formula; space group; case; method; remark; result
MoW; Cmmm, orthorhombic; +1% biaxial strain in the (001) plane; MACE-MPA-0 (machine-learned potential); -; "strain-induced change in total energy 4.984 meV/atom; mean in-plane stress (negative in compression) 4.941 GPa"
HfSSe; P3m1, trigonal; +4.5% uniaxial strain along [0001]; PET-OMat-S+D3(BJ) (machine-learned potential); -; "strain-induced change in total energy 4.651 meV/atom; applied uniaxial stress (σ > 0 for tension) 1.315 GPa"
calcium hexaboride; Pm-3m, cubic; -1.5% uniaxial strain along [001]; DFT (r2SCAN); -; "strain-induced change in total energy 3.308 meV/atom; applied uniaxial stress (σ > 0 for tension) -6.819 GPa"
O5TiW; Pmn21, orthorhombic; -1.6% biaxial strain in the (001) plane; DFT-PBE; -; "strain-induced change in total energy 5.004 meV/atom; mean in-plane stress (negative in compression) -3.831 GPa"
CSi3; P-4m2; +4.5% shear strain between [100] and [001]; DFT-PBEsol; doubtful: it includes the strain energy of another functional's geometry; strain-induced change in total energy 10.11 meV/atom
dyscrasite (Ag3Sb); Pmm2, orthorhombic; +1% biaxial strain in the (001) plane, other dimensions held; PET-OMAD-S (machine-learned potential); -; "strain-induced change in total energy 2.141 meV/atom; mean in-plane stress (negative in compression) 1.765 GPa"
cubic perovskite potassium trifluorozincate; -; -0.8% uniaxial strain along [001]; MACE-MPA-0 (machine-learned potential); -; "strain-induced change in total energy 0.257 meV/atom; applied uniaxial stress (σ > 0 for tension) -0.728 GPa"
CuAu-I ordered As2GaIn; -; +1.5% biaxial strain in the (001) plane; DFT-PBE; -; "strain-induced change in total energy 2.893 meV/atom; mean in-plane stress (negative in compression) 1.182 GPa"
NbO8TiV2; Pm, monoclinic; +1.5% uniaxial strain along [001]; PET-OMat-S (machine-learned potential); doubtful: it relaxed to a cell whose proportions differ from the given one's by over 8%; "strain-induced change in total energy 0.387 meV/atom; applied uniaxial stress (σ > 0 for tension) 0.464 GPa"
AgCl5Na4; Immm, orthorhombic; -1.5% biaxial strain in the (001) plane; DFT-PBEsol; -; "strain-induced change in total energy 1.896 meV/atom; mean in-plane stress (negative in compression) -0.802 GPa"
cubic BTO; Pm-3m, cubic; -1% biaxial strain in the (111) plane; MACE-MPA-0+D3(BJ) (machine-learned potential); -; "strain-induced change in total energy 3.220 meV/atom; mean in-plane stress (negative in compression) -4.080 GPa"
Ga2In2Se3Te; P3m1, trigonal; +0.75% shear strain between [1-100] and [0001]; r2SCAN+D3(BJ); -; "strain-induced change in total energy 0.054 meV/atom; tangential stress 0.067 GPa"
Li12Mn4O11S; Amm2, orthorhombic; +3% biaxial strain in the (010) plane, other dimensions held; PET-OMat-S (machine-learned potential); not the ground state; "strain-induced change in total energy 10.21 meV/atom; mean in-plane stress (negative in compression) 4.592 GPa"
beta-lutetium pyrosilicate; -; -2.4% uniaxial strain along [100]; PET-OMat-S (machine-learned potential); -; "strain-induced change in total energy 5.150 meV/atom; applied uniaxial stress (σ > 0 for tension) -5.307 GPa"
GeMoSi; I4mm, tetragonal; +0.8% biaxial strain in the (001) plane; DFT-PBEsol; -; "strain-induced change in total energy 2.358 meV/atom; mean in-plane stress (negative in compression) 3.483 GPa"
Ba3O9Ti2Zr; P-3m1, trigonal; +3% shear strain between [0001] and [1-100]; rigid-ion Morse (force field); -; "strain-induced change in total energy 3.052 meV/atom; tangential stress 2.436 GPa"